Computed values

At the GGA-PBEsol level, an atomically thin sheet of HfZrN2Cl2 (remark: doubtful) shows an IP of 6.7 eV. At the LDA level, an atomically thin sheet of Hf2S3Se (space group Cm) (2 layers) (remark: doubtful) shows an IP of 6.2 eV. According to GGA-PBEsol, the (010) facet of Cd3S2Se (space group Imm2) (12.6 Å film) has an IP of 5.8 eV. At the HSE06@PBE level, the (010) facet of aluminum tantalate (AlTaO4) (space group C2/c) (5.0 Å film) shows an IP of 8.0 eV. According to PBE+D3(BJ), the (11-20) facet of MgZnSSe (space group R3m) (6.0 Å film) has an IP of 5.9 eV. At the PBE+D3(BJ) level, a sheet of SO6I2 (space group C2/c) (2 layers) shows an IP of 7.3 eV. According to r²SCAN, a sheet of W12PS11Se12 (remark: doubtful) has an IP of 5.2 eV. According to GGA-PBEsol, the (11-20) facet of In5P3As2 (space group R3m) (4.2 Å film) has an IP of 5.3 eV. At the GGA-PBEsol level, the (10-10) facet of PbSnS2 (space group R-3m) (7.1 Å film) shows an IP of 5.0 eV. According to GGA-PBEsol, a sheet of WMoSO3 (remark: doubtful) has an IP of 5.2 eV. Experiment gives Te (P3121) an ionisation energy of 4.9 eV (photoemission threshold). According to GGA-PBEsol, the (0001) surface of trigonal Te (space group P3121) (6.0 Å film) has an IP of 5.4 eV. According to SCAN, a (11-20) thin film of lanthanum lutetium oxide (LaLuO3) (about 8 Å thick (on the ordered crystal's own axes), with Sc for the outermost La) has an IP of 5.2 eV. At the GGA-PBEsol level, the (11-20) surface of In2NP (space group P3m1) (7.6 Å film) shows an IP of 5.3 eV. At the LDA level, the (010) facet of Cd2HgSTe2 (space group Imm2) (4.5 Å film) shows an IP of 5.3 eV. At the LDA level, the (110) facet of CsSc3Au2Te6 (space group C2/m) (8.0 Å film) shows an IP of 5.1 eV. Experiment gives SiO2 (amorphous) an ionisation energy of 9.4 eV. At the MS2 level, the (0001) surface of alpha-quartz SiO2 (space group P3221) (9.1 Å film) shows an IP of 8.5 eV. According to HSE06@PBE, the (10-10) facet of magnesium sulfide (MgS) (space group P6_3mc) (3.5 Å film) has an IP of 5.4 eV. According to GGA-PBE, the (110) facet of In2PAs (space group I-42d) (17.2 Å film) has an IP of 5.0 eV. In experiments on SnO2 (P42/mnm), the ionisation energy is 8.6 eV. At the GGA-PBEsol level, the (100) facet of rutile tin dioxide (space group P4_2/mnm) (9.5 Å film) shows an IP of 8.1 eV. According to RPBE, the (001) facet of SnGeO4 (space group P2_1/c) (4.9 Å film) has an IP of 7.1 eV. At the r²SCAN level, the (11-20) facet of Hg2Zn3S5 (space group R3m) (7.8 Å film) shows an IP of 6.1 eV. According to GGA-PBE, an atomically thin sheet of Mn2PAsS6 (remark: doubtful) has an IP of 4.8 eV. At the GGA-PBE level, the (110) facet of rocksalt lithium hydride (7.0 Å film) shows an IP of 4.2 eV. At the GGA-PBE level, the (100) surface of Ga2AlSb3 (space group Imm2) (4.4 Å film) shows an IP of 4.9 eV.